Calculated properties

4H-SiC (space group P6₃mc), point defect Pd_Si, 4H polytype, charge 0, spin 1, on the hexagonal site of Si, about Cs symmetry, nucleus: C with 3 Si at 1.85 Å and 1 Pd at 2.08 Å, 2.08 Å from the atom with the most spin by DD-PBE0 on HSE06 geometries (remark: the ground state is unsure) => carbon-13 contact hyperfine coupling 20.8 MHz, ¹³C anisotropic hyperfine parameter b (A∥ = a + 2b) 14.2 MHz, spin density integrated over the atom's Voronoi cell 0.323 electrons
cubic diamond (C), point defect Ag_C, charge -2, spin 1/2, about Cs symmetry, nucleus: C with 4 C at 1.52 to 1.55 Å, 2.31 Å from the atom with the most spin by PBEsol on HSE06 geometries => carbon-13 contact hyperfine coupling 23.7 MHz, ¹³C anisotropic hyperfine parameter b (A∥ = a + 2b) 2.44 MHz, spin density integrated over the atom's Voronoi cell 0.021 electrons